When Ba₂AuAl₄Ge₃ in P4̄m2 is calculated with DFT (r2SCAN), the interband ε2 (3 eV) is 17 and the interband ε2 (5 eV) is 6.5.